DFT results

Crystal  Symmetry  System  Method  Result
NbWSe4  -  sheet, +1.5% biaxial strain in its plane  GFN1-xTB (tight binding)  density of states within about 0.2 eV of the Fermi level 0.714 states/eV per atom; energy relative to the unstrained cell 3.831 meV/atom; mean in-plane stress, positive in tension 1.214 N/m
orthorhombic Ag4Cu3Sn3  No. 38  at 10 GPa  rev-vdW-DF2  density of states within about 0.2 eV of the Fermi level 0.312 states/eV per atom